First-principles data

r²SCAN+rVV10 predicts that O3Pb2Rb2 (space group I213, no. 199) has a V/N of 23 Å^3/atom.